Computed values

## CoSi in P2₁3, vanadium substitutional on Co
RPBE results
remark: it's magnetic in only some functionals
local magnetic moment of the V defect atom, positive when parallel to the cell's total moment: 1.05 μ_B

## Au in Fm-3m, vanadium on a lattice site
RPBE results
local magnetic moment of the V defect atom, positive when parallel to the cell's total moment: 2.50 μ_B

## Al₃V in I4/mmm, vanadium antisite on the Al site, Wyckoff position 2b (Al), D0_22 phase
PBEsol results
remark: it's magnetic in only some functionals
local magnetic moment of the V defect atom, positive when parallel to the cell's total moment: 0.00 μ_B

## NiSi in Pnma, vanadium substitutional on Si
PBEsol results
remark: it's magnetic in only some functionals
local magnetic moment of the V defect atom, positive when parallel to the cell's total moment: 1.25 μ_B